First-principles data

| formula | symmetry | method | lattice constant a [Å] | lattice parameter c [Å] |
|---|---|---|---|---|
| Mg$_{3}$Zn$_{3}$S$_{5}$Se | P3m1 | DFT (PBEsol) | 3.918 | 19.30 |